Computed values

DFT-PBEsol run on ScInSiGeO7 (P1) (remark: doubtful: it includes the strain energy of another functional's geometry) finished: enthalpy of mixing ΔH_mix from the C2 end members ScInSi2O7 and ScInGe2O7 = 6.992 meV per atom